First-principles data

At the r2SCAN meta-GGA level, a Ga atom (bonded to 5 O; 3.96 Å from the defect) at an O vacancy holding one H (charge -1; as H on metal; the missing O was bonded to 1 In, 1 Ga and 2 Zn; nearest metals Zn at 1.7 Å, Zn at 1.8 Å, Ga at 1.8 Å, In at 2.6 Å and Zn at 3.3 Å) in amorphous InGaZnO₄ generated with a cooling rate of 270 K/ps (remark: such values missed their lab check; a learned potential made the glass; it may ionize in a larger cell; metals trap two of the electrons, and in HSE06 such forms are almost never as stable as charge +1) shows a quadrupole coupling C_Q of ⁷¹Ga of -8.3 MHz and a field-gradient asymmetry η of 0.35.